compound; space group; method; elastic shear modulus [GPa]; Young's modulus [GPa]
In2Pr9As8; #166; r2SCAN+rVV10; 43; 107